First-principles data

According to r²SCAN+rVV10, Cu2P8Se3I2 in Pbcm, No. 57 has a hole effective mass along c of 3.6 m_e, a m_h* (∥ b) of 8.6 m_e and an effective mass of holes in the a direction of 15 m_e.
At the r²SCAN+rVV10 level, InSn2Sb in I-42d, No. 122 shows a N(E_F) of 0.015 per eV per atom.
According to r2SCAN, ScHf3N in Pmn2_1, No. 31 has a formation enthalpy of -0.8 eV per atom.
According to r²SCAN+rVV10 shifted to the HSE06 gap, BaSmCl5 in C2/c, No. 15 has a long-wavelength index of refraction of 1.86, a high-frequency dielectric constant ε_∞ of 3.46, a real refractive index (589 nm) of 1.89, a long-wavelength birefringence of 0.037, a double refraction for 589 nm light of 0.039 and an Abbe number (ν_d) of 41.
According to r2SCAN, MgRh2In2 in Imma, No. 74 (remark: metallic, and in good metals electrons carry most of the heat) has a bulk modulus divided by modulus of rigidity of 1.81, a longitudinal sound velocity v_L of 4.64 km/s, a speed of sound (transverse waves) of 2.62 km/s, a v_m of 2.91 km/s, a Debye temp. of 326 K and a κ_L,min of 0.78 W/(m K).
At the r2SCAN level, Hf4Mn7Ge6 in Im-3m, No. 229 shows a total magnetic moment per atom of 0.8 μB/atom.
At the r2SCAN level, NbV2Ru in Fm-3m shows a plasma frequency of 6.06 eV, an rms band velocity at the Fermi level of 6.27 ×10⁵ m/s and a resistivity–mean free path product (ρλ) of 8.87 ×10⁻¹⁶ Ω m².
At the r2SCAN level, KLiS in P4/nmm, No. 129 shows a G-modulus of 19.1 GPa, a Young's modulus of 47.4 GPa, a Poisson's ratio of 0.24, a calculated density of 2.01 g/cm3, a bulk modulus of 30.6 GPa and a Ranganathan–Ostoja-Starzewski anisotropy index of 0.40.
According to r²SCAN+rVV10, In3SbTe2 in Immm, No. 71 has a N(E_F) of 0.27 per eV per atom.
At the r2SCAN level, Hf2Zr3Ga3 in P6_3/mcm, No. 193 shows a Hf 5d contribution to N(E_F) in states per eV per Hf atom of 1.00, a Zr 4d contribution to N(E_F) in states per eV per Zr atom of 1.14, a Ga 4s contribution to N(E_F) in states per eV per Ga atom of 0.007 and a Ga 4p contribution to N(E_F) in states per eV per Ga atom of 0.14.
According to r²SCAN+rVV10 shifted to the HSE06 gap, GdErCl6 in C2, No. 5 (remark: 4f levels left out) has an optical absorption edge at 1 μm⁻¹ (direct transitions only) of 6.08 eV, a theoretical energy difference ΔE (absorption onset minus band gap) of 0.30 eV, an optical absorption edge at 10 μm⁻¹ (direct transitions only) of 7.10 eV, a direct-transition absorption coefficient α(589 nm) of 0.00 per μm and a maximum theoretical PV efficiency for a 0.5-micrometer-thick absorber (direct absorption only) of 0.0 %.
At the r2SCAN level, Hf3Co2NiGa3 in P-62m, No. 189 shows a d_NN(Ni–Ga) of 2.45 Å, a d_NN(Co–Ga) of 2.59 Å and a d_NN(Hf–Co) of 2.67 Å.
According to r2SCAN, Ca2IrPt3Al4 in P-4m2, No. 115 has a d_NN(Ir–Al) of 2.47 Å, a d_NN(Pt–Al) of 2.47 Å and a d_NN(Ca–Al) of 3.22 Å.
At the r²SCAN+U level, quadruple perovskite PrCu3Mn4O12 in Im-3 shows a number of electrons in occupied 5d states per Pr atom of 1.2, a Pr 5d-band center vs. E_F (occupied states) of -4.25 eV, a number of electrons in occupied 3d states per Cu atom of 9.2, a Cu 3d-band center vs. E_F (occupied states) of -4.15 eV, a number of electrons in occupied 3d states per Mn atom of 4.8 and a Mn 3d-band center vs. E_F (occupied states) of -4.92 eV.
At the r2SCAN level, SrZnSi in P6_3/mmc, No. 194 shows a G-modulus of 43.9 GPa, a Young's modulus of 104 GPa, a Poisson's ratio of 0.18, a calculated density of 4.21 g/cm3, a bulk modulus of 53.7 GPa and a Ranganathan–Ostoja-Starzewski anisotropy index of 0.41. Experiment gives it a density of 4.13 g/cm³ (Ni2In type, direct density measurement).
At the r²SCAN+rVV10 level, PbH2F6 in C2/c shows an E_hull of 42 meV atom⁻¹, a cohesive energy of the solid of 3.33 eV per atom, a calculated density of 5.48 g/cm3 and a ΔH_f (incl. SOC) of -1.841 eV per atom.